{"formula": "VMo", "sg": "P4/nmm", "case": "(100) surface, 12.2 Å film", "xc": "MS-B86bl", "remark": "doubtful: the cells may differ in a second way, such as a distortion that only some of them made, so their differences needn't come from the stated change", "DOS within ~0.2 eV of EF [states/eV per atom]": 0.913}
{"formula": "monoclinic CuAl", "sg": "P21/m, no. 11", "case": "(010) slab, d_slab = 6.0 Å", "xc": "HSE12", "DOS within ~0.2 eV of EF [states/eV per atom]": 0.254}
{"formula": "monoclinic Hf2Se3", "sg": "P21/m, no. 11", "xc": "OFR2", "DOS within ~0.2 eV of EF [states/eV per atom]": 0.254}
{"formula": "Sn2AgPd", "case": "(11-20) film, ca. 10 Å thick, outermost tin exchanged for gallium", "xc": "HSE06", "DOS within ~0.2 eV of EF [states/eV per atom]": 0.398}
{"formula": "orthorhombic Au5Hf", "sg": "Cmmm, no. 65", "xc": "PBEsol", "DOS within ~0.2 eV of EF [states/eV per atom]": 0.456, "modulus of rigidity (Hill average) [GPa]": 35.66, "E_Hill [GPa]": 99.91, "polycrystalline Poisson's ratio ν (Hill average)": 0.401, "speed of sound (longitudinal, polycrystalline) [km/s]": 3.427, "speed of sound (shear waves, polycrystal) [km/s]": 1.395}
{"formula": "Sn4CuAuPd2", "case": "(10-10) film, ca. 11 Å thick, outermost tin exchanged for indium", "xc": "HISS+SOC", "remark": "doubtful", "DOS within ~0.2 eV of EF [states/eV per atom]": 0.310}
{"formula": "NbRuNiAl", "sg": "F-43m", "case": "(110) surface, 8.6 Å film", "xc": "LDA", "DOS within ~0.2 eV of EF [states/eV per atom]": 0.795}
{"formula": "Zr2PdAl3", "sg": "P63/mmc", "case": "(10-10) surface, 13.9 Å film", "xc": "HSE06", "DOS within ~0.2 eV of EF [states/eV per atom]": 0.644}
{"formula": "TiCo2P2", "sg": "P-3m1", "case": "(11-20) surface, 5.4 Å film", "xc": "BEEF-vdW", "DOS within ~0.2 eV of EF [states/eV per atom]": 1.082}
{"formula": "tetragonal RuCrTa6", "sg": "I4/mmm, no. 139", "case": "(100) slab, d_slab = 11.2 Å", "xc": "HSE06", "DOS within ~0.2 eV of EF [states/eV per atom]": 0.696}
{"formula": "rhombohedral BiSc6O12", "sg": "R-3, no. 148", "case": "(11-20) slab, d_slab = 9.4 Å", "xc": "HSE06", "DOS within ~0.2 eV of EF [states/eV per atom]": 0.408}
{"formula": "tetragonal GaAuCa2", "sg": "P4/mmm, no. 123", "case": "(110) slab, d_slab = 7.6 Å", "xc": "LDA", "DOS within ~0.2 eV of EF [states/eV per atom]": 0.708}
{"formula": "Cu2AuLa", "case": "(11-20) film, ~9 Å thick, indexed on the ordered crystal's axes, outermost Au replaced by Ag", "xc": "EV93", "DOS within ~0.2 eV of EF [states/eV per atom]": 0.627}
{"formula": "Au2AgZn4", "sg": "R-3m", "case": "(10-11) surface, 7.4 Å film", "xc": "r²SCAN+SOC", "DOS within ~0.2 eV of EF [states/eV per atom]": 0.303}
{"formula": "monoclinic Mo2Ti3WC6", "sg": "C2/m, no. 12", "case": "(100) slab, d_slab = 4.6 Å", "xc": "PBEsol", "DOS within ~0.2 eV of EF [states/eV per atom]": 0.583}
{"formula": "ReB2-type RuB2", "case": "(10-10) slab, d_slab = 5.0 Å", "xc": "r²SCAN+rVV10", "remark": "doubtful", "DOS within ~0.2 eV of EF [states/eV per atom]": 0.299}